We ran LDA on the (11-20) surface of rhombohedral ZnCdSe₂ (space group R3m) (film thickness 8.4 Å) and found that its E_vac − E_CBM is 4.40 eV.

When a sheet of BiSbSeTe2 (space group P21/m) (1 layer) is calculated with PBEsol+D3(BJ), the E_vac − E_CBM is 4.47 eV.

In the lab, the (110) surface of GaP (F-43m) shows an electron affinity of 3.45 eV (single crystal, (110) face, cleaved surface, approximate preliminary value, photoemission). When the (110) surface of zinc-blende GaP (film thickness 9.6 Å) is calculated with GGA-PBEsol, the E_vac − E_CBM is 4.47 eV.

We ran GGA-PBEsol on the (110) surface of diaspore (HAlO2) (space group Pnma) (4.1 Å film) and found that its E_vac − E_CBM is 2.71 eV.